Ga5P4Bi (R3m, no. 160) was studied in r2SCAN+SOC, where its ΔE_f equals -0.33 eV/atom. Within r2SCAN, Ir4TaMg3 (P4/mmm, no. 123) is found to have a ΔE_f of -0.62 eV/atom. Ca2YAgSe4 (P2/m) was studied in rev-vdW-DF2, where its ΔE_f equals -1.63 eV/atom. Within PET-OMat-S (machine-learned potential), Mo4NbTa (P-3m1, no. 164) is found to have a ΔE_f of -0.09 eV/atom. Within rVV10, Mg5C (R-3m, no. 166) is found to have a ΔE_f of 0.24 eV/atom. Hg2Cd2Se3Te (Pm) was studied in PBEsol, where its ΔE_f equals -0.34 eV/atom. GaAlTe5 (I-4, no. 82) was studied in MACE-MPA-0 (machine-learned potential), where its ΔE_f equals -0.30 eV/atom. Ba2SnO4 (Fddd) was studied in HSE06, where its ΔE_f equals -2.31 eV/atom. Within PBEsol, Al8La3Sr (P3m1, no. 156) is found to have a ΔE_f of -0.42 eV/atom. YLaS2 (R-3m, no. 166) was studied in SevenNet-l3i5 (machine-learned potential), where its ΔE_f equals -2.10 eV/atom. NiV5 (P2/m, no. 10) was studied in PET-OMat-S (machine-learned potential), where its ΔE_f equals -0.07 eV/atom. TaRuO4 (I41md, no. 109) was studied in PBEsol (remark: doubtful), where its ΔE_f equals -2.04 eV/atom. Ag3O (P-31m) was studied in MS-B86bl (remark: doubtful: it includes the strain energy of another functional's geometry), where its ΔE_f equals 0.03 eV/atom. GaSn2SbS5 (R3m, no. 160) was studied in LDA, where its ΔE_f equals -0.52 eV/atom. Within vdW-DF-cx, Zr2Cd3 (P4/nmm) (remark: doubtful: it includes the strain energy of another functional's geometry) is found to have a ΔE_f of -0.16 eV/atom. Cu3Ge (P63/mmc) was studied in WC, where its ΔE_f equals -0.02 eV/atom. Within mBEEF, ZnZrSc (P4/nmm, no. 129) (remark: doubtful: the cell isn't fully relaxed) is found to have a ΔE_f of -0.24 eV/atom. Within PBEsol, AgNiIrBa (R3m, no. 160) is found to have a ΔE_f of 0.07 eV/atom. ZnAuZr2 (P4/mmm, no. 123) was studied in AM05, where its ΔE_f equals -0.39 eV/atom. Within r2SCAN+D4, AlInAu2Se4 (I-4, no. 82) is found to have a ΔE_f of -0.45 eV/atom. Within r2SCAN+rVV10, PbCdO3 (R-3, no. 148) is found to have a ΔE_f of -1.18 eV/atom. Within PBEsol, Cu2Y2Zn2As3P (Cm, no. 8) is found to have a ΔE_f of -0.71 eV/atom. K2GeBr4 (C2/m, no. 12) was studied in PBEsol, where its ΔE_f equals -1.35 eV/atom. Within HSE06, PbHg3Se2Te2 (Cm) is found to have a ΔE_f of -0.30 eV/atom. Be4SeS3 (Amm2, no. 38) was studied in PET-OMAD-S (machine-learned potential), where its ΔE_f equals -0.97 eV/atom. Within HSE06, K2NiF4-type rubidium tetrafluorozincate is found to have a ΔE_f of -2.72 eV/atom. Within HSE06, PdTa (Pmma, no. 51) is found to have a ΔE_f of -0.30 eV/atom. Within GAM, KO2Cl (C2/c, no. 15) (remark: doubtful: it includes the strain energy of another functional's geometry) is found to have a ΔE_f of -0.61 eV/atom. Within r2SCAN, PtMo (P4/nmm, no. 129) is found to have a ΔE_f of -0.23 eV/atom. Within RPA@r2SCAN, fluorite-type Sn2Pt is found to have a ΔE_f of -0.46 eV/atom. Ag3LiPd2Y6 (I4mm, no. 107) was studied in BEEF-vdW, where its ΔE_f equals -0.44 eV/atom. Within LDA, CaAl2Te4 (Cccm) is found to have a ΔE_f of -0.81 eV/atom.